DFT results

ScTa2VRu4 in P4/mmm, no. 123 by rMS-RPBEl (remark: doubtful: it includes the strain energy of another functional's geometry) => energy of mixing from ScV3Ru4 and ScTa3Ru4 in the P4/mmm structure -32.52 meV/atom